Calculated properties

MgAs2 (space group I4122, #98)
functional: PET-OMat-S+D3(BJ) (machine-learned potential)
lowest optical-branch frequency at the BZ center (negative for an imaginary mode): 62.42 cm^-1
orientation-averaged phonon thermal conductivity at 300 K: 3.522 W/(m K)
κ_L (⊥ c, 300 K): 2.984 W/(m K)
κ_L,c(300 K): 4.598 W/(m K)
average lattice thermal conductivity of the isotopically pure crystal at 300 K: 3.541 W/(m K)

NiB (space group Pnma)
functional: TM
formation energy per atom: -0.31 eV/atom
measured: NiB (orthorhombic, Cmcm): formation enthalpy -46.4 kJ/mol (298 K)